Computed values

Q: What does SevenNet-0+D3(BJ) (machine-learned potential) give for monoclinic LaNbO4 in #13?
A: The formation energy per atom is -3.2 eV atom⁻¹.